Simulation summary

calcium nickel carbide (CaNiC) (P4/mmm) / r²SCAN / formation energy per atom: -0.01 eV per atom